Computed values

Within TM, monoclinic TiSnS$_2$Se$_2$ in Pm (at 2 GPa) is found to have a density of states within about 0.2 eV of the Fermi level of 0.233 states/eV per atom.
Within r²SCAN, Y2Pt2Ag in Immm (on the lattice of Y2Pt2Cu) (remark: doubtful: the average over energy may be far from the value at the Fermi level itself, and can even change the other way) is found to have a density of states within about 0.2 eV of the Fermi level of 0.535 states/eV per atom.
trigonal ZrMoSe$_3$Te in P3m1 was studied in HSE06, where its density of states within about 0.2 eV of the Fermi level equals 0.235 states/eV per atom.
CaRu2Ge2 in I4/mmm was studied in LAK, where its density of states within about 0.2 eV of the Fermi level equals 0.353 states/eV per atom.
orthorhombic NbVWSi$_6$ in Fmm2 was studied in LDA, where its density of states within about 0.2 eV of the Fermi level equals 0.323 states/eV per atom.
AgAl5 in Pmmm was studied in PBEsol, where its density of states within about 0.2 eV of the Fermi level equals 0.358 states/eV per atom.
orthorhombic Sc$_3$InB$_4$ in Pmmm was studied in OFR2, where its density of states within about 0.2 eV of the Fermi level equals 0.368 states/eV per atom.
tetragonal TiAu$_4$ in I4/mmm was studied in PBEsol, where its density of states within about 0.2 eV of the Fermi level equals 0.502 states/eV per atom, its shear modulus (Hill average) equals 35.13 GPa, its Young's modulus (Hill average) equals 97.81 GPa, its elastic constant C11 equals 171.6 GPa, its elastic constant C12 equals 125.5 GPa and its elastic constant C13 equals 150.6 GPa.